Simulation summary

Crystal; Space group; Functional; Calculated direct band gap [eV]
PbMgS₂; #156; HSE06@PBE; 2.328